At the r2SCAN+rVV10 level, hexagonal Na2TaNbTe4 (space group #187) shows a calculated Eg (direct) of 0.83 eV. At the HSE06 level, trigonal Cs3BiV2O8 (space group #164) shows a calculated Eg (direct) of 4.77 eV and a bandgap calculated with spin–orbit coupling (SOC) of 4.10 eV. According to HSE06, monoclinic Li7VAs4 (space group #15) has a calculated Eg (direct) of 1.83 eV. At the HSE06 level, orthorhombic Bi2OF4 (space group #63) shows a calculated Eg (direct) of 4.04 eV and a bandgap calculated with spin–orbit coupling (SOC) of 3.33 eV. At the HSE06 level, monoclinic AcTaO4 (space group #14) shows a calculated Eg (direct) of 5.83 eV. According to HSE06, orthorhombic CdAl2SiP4 (space group #36) has a calculated Eg (direct) of 1.80 eV and a bandgap calculated with spin–orbit coupling (SOC) of 1.75 eV. At the r2SCAN level, cubic PbSO3F4 (space group #198) shows a calculated Eg (direct) of 3.03 eV. At the HSE06 level, tetragonal In3GaN4 (space group #121) shows a calculated Eg (direct) of 0.96 eV and a bandgap calculated with spin–orbit coupling (SOC) of 0.96 eV.